| Formula | Space group | Method | Mean Sc–neighbor distance (12 nearest neighbors) [Å] | Mean Li–neighbor distance (12 nearest neighbors) [Å] |
|---|---|---|---|---|
| LiSc | C2/m | PBEsol | 3.148 | 3.091 |